the gas-phase ligand exchange Co(CH2CHCH2)(CO)3 + AlH(CH3)2 → CoH(CO)3 + Al(CH2CHCH2)(CH3)2
functional: r2SCAN-D4//ωB97X-D3(BJ)
remark: not checked against measurements
reaction enthalpy at 298 K: 72.0 kJ/mol

gaseous Ni(CO)3(SMe2), name: tricarbonyl(dimethyl sulfide)nickel
functional: binary-encounter-Bethe (BEB) theory on G0W0 levels//ωB97X-D3(BJ)
remark: not checked against measurements
peak total electron-impact ionization cross section: 22.9 Å²
electron energy at the peak of the ionization cross section: 90 eV

transition state of sulfur in-diffusion at the (0001) surface of ruthenium, 1.7 S atoms/nm², between its most stable site on the surface and that 2.15 to 4.3 Å deep
functional: rev-vdW-DF2
remark: the saddle leads to a state with a displaced host atom
largest displacement of a host atom: 0.64 Å
strain energy of the host lattice: 3.91 eV

tantalum in place of an ruthenium atom in amorphous Ru₃₇Ta₃₇N₂₆, mean over sites
functional: PBEsol on r2SCAN geometries
remark: not checked against measurements; a learned potential made the glass; only 1 site gave a value; sites were chosen for an easy hop of the host's atom
binding energy to a neighbouring Ru vacancy (positive if they attract): -0.11 eV

clean W(110) surface, C atom (bonded to H, 2 C and Hf, and to W of the surface) of intact adsorbed HfCp(NMe2)3, coverage 0.88 per nm²
functional: RPBE ΔSCF on r2SCAN+rVV10 geometries
remark: not checked against measurements; partly dissociated, with a bond stretched by over 18%
core-level C 1s binding-energy shift (relative to C bonded to H, 2 C and Hf in gaseous HfCp(NMe2)3, after adding the adsorbate-free surface's work function): -1.16 eV

reaction CHCHCCH* → CHCCH* + CH* on Mo/Si-terminated tetragonal MoSi₂(110)
functional: rev-vdW-DF2
C-C distance in the transition state (breaking bond): 2.04 Å
magnitude of the transition state's imaginary frequency (rigid slab): 412 cm-1
net Bader charge on the adsorbate in the transition state: -3.12 e
zero-point correction to the forward barrier: -0.13 eV

hexagonal gallium nitride, Mn_Ga–Mg_Ga complex, charge 0, spin 3/2, about Cs symmetry, nucleus: Mn with 4 N at 1.81 to 1.94 Å, part of the defect and with the most spin
functional: r2SCAN on HSE06 geometries
remark: transition-metal guests' couplings missed their lab check; the orbital term is left out, and may be large
isotropic ⁵⁵Mn hyperfine coupling a: -67.3 MHz
axial ⁵⁵Mn hyperfine coupling b (A∥ = a + 2b): -36.8 MHz

amorphous In-Ga-Zn oxide (In:Ga:Zn = 1:1:4), Zn atom (bonded to 4 O; to 5 O without the defect; 2.07 Å from the defect) at an O vacancy with one H 3.4 Å away (charge -1; as H on metal; the missing O was bonded to 1 Ga and 2 Zn; the metals nearest to the vacant site are Zn at 1.6 Å, Zn at 1.7 Å, Zn at 2.1 Å, Zn at 2.2 Å and Zn at 3.3 Å)
functional: DFT (r2SCAN)
remark: not checked against measurements; a learned potential made the glass; it may ionize in a larger cell; metals trap two of the electrons, and in HSE06 such forms are almost never as stable as charge +1; includes a lasting rearrangement of the glass; without the cell's charged background, about 0.2 eV higher per unit of positive charge; with the core hole its sign may differ
initial-state Zn 1s binding-energy shift (relative to its element's mean in the defect-free film): 0.28 eV
initial-state Zn 1s binding-energy shift (relative to the same atom without the defect): 0.81 eV